DFT results

According to r2SCAN meta-GGA, V substituting for W in K3HWOS4 (Pmn21) (1 in 4) has a net magnetic moment of the simulation cell (spin only) of 1 μB and a maximum local spin moment of 0.244 μB.

According to r2SCAN meta-GGA, a neutral W-on-Ga antisite defect in Ga4 W1 (Im-3m) (calculated in a cell of 25 atoms) (remark: doubtful) has a net magnetic moment of the simulation cell (spin only) of 2.97 μB and a maximum local spin moment of 1.749 μB.

According to LDA+U, Fe replacing Se (site 1 of 2) in beta-SeO2 (Pmc2_1) (6.25% Fe substitution) has a net magnetic moment of the simulation cell (spin only) of 4 μB and a maximum local spin moment of 3.306 μB.

At the DFT (PBEsol) level, a neutral Sb-on-Ga antisite defect (site 3 of 7) in Al1 As7 Ga7 Sb1 (R3m) (calculated in a cell of 48 atoms) (remark: doubtful) shows a net magnetic moment of the simulation cell (spin only) of 0.247 μB and a maximum local spin moment of 0.029 μB.